With OFR2, we obtain for MoIr2Si2 (P-3m1) a ΔHf of -0.31 eV/atom.
With DFT (r2SCAN), we obtain for Zr3SSe3Te2 (P3m1) (remark: doubtful: it includes the strain energy of another functional's geometry) a ΔHf of -1.43 eV/atom.